formula, case, method, result
isolated system of one neutral vanadium atom and one neutral bromine atom, lowest of the calculated electronic states, scalar-relativistic r2SCAN, highest occupied molecular orbital (HOMO) energy at r = 0.25 Å -2.47 eV; highest occupied molecular orbital (HOMO) energy at r = 0.3 Å -3.15 eV; highest occupied molecular orbital (HOMO) energy at r = 0.35 Å -3.35 eV; highest occupied molecular orbital (HOMO) energy at r = 0.4 Å -4.28 eV; highest occupied molecular orbital (HOMO) energy at r = 0.45 Å -4.23 eV; highest occupied molecular orbital (HOMO) energy at r = 0.5 Å -4.13 eV
isolated system of one neutral copper atom and one neutral xenon atom, lowest of the calculated electronic states, scalar-relativistic r2SCAN, highest occupied molecular orbital (HOMO) energy at r = 0.7 Å -1.99 eV; highest occupied molecular orbital (HOMO) energy at r = 0.8 Å -2.00 eV; highest occupied molecular orbital (HOMO) energy at r = 0.9 Å -2.26 eV; highest occupied molecular orbital (HOMO) energy at r = 1 Å -2.56 eV; highest occupied molecular orbital (HOMO) energy at r = 1.1 Å -2.85 eV; highest occupied molecular orbital (HOMO) energy at r = 1.2 Å -3.09 eV
isolated system of one neutral oxygen atom and one neutral rhenium atom, lowest of the calculated electronic states, scalar-relativistic r2SCAN, highest occupied molecular orbital (HOMO) energy at r = 0.2 Å -4.07 eV; highest occupied molecular orbital (HOMO) energy at r = 0.25 Å -4.10 eV; highest occupied molecular orbital (HOMO) energy at r = 0.3 Å -3.81 eV; highest occupied molecular orbital (HOMO) energy at r = 0.35 Å -3.36 eV; highest occupied molecular orbital (HOMO) energy at r = 0.4 Å -3.14 eV; highest occupied molecular orbital (HOMO) energy at r = 0.45 Å -3.02 eV
an isolated pair of neutral Si and La atoms, lowest electronic state found, scalar-relativistic r2SCAN, highest occupied molecular orbital (HOMO) energy at r = 0.6 Å -3.46 eV; highest occupied molecular orbital (HOMO) energy at r = 0.7 Å -4.24 eV; highest occupied molecular orbital (HOMO) energy at r = 0.8 Å -4.22 eV; highest occupied molecular orbital (HOMO) energy at r = 0.9 Å -4.07 eV; highest occupied molecular orbital (HOMO) energy at r = 1 Å -3.23 eV; highest occupied molecular orbital (HOMO) energy at r = 1.1 Å -3.72 eV